{"formula": "bare TiN(100) slab", "case": "reaction RuCpEt(CO)2 → Ru(C5H5)Et(CO)* + CO* (RuCpEt(CO)2 = dicarbonyl(cyclopentadienyl)(ethyl)ruthenium) at a full inhibitor layer of acetylacetone (enol) (bound by Hacac → C5H7O2* + ½ H2; 3.4 per nm²), less one molecule per cell,, cell footprint 1.78 nm², gas pressure set to 10 Pa", "xc": "transition-state theory on rev-vdW-DF2//r2SCAN+rVV10", "remark": "not checked against measurements; an unconfirmed saddle; its electronic state is in doubt; with estimated vibrations", "log10 of the rate constant of the reaction from the adsorbed state in s⁻¹ (250 °C)": -7.7}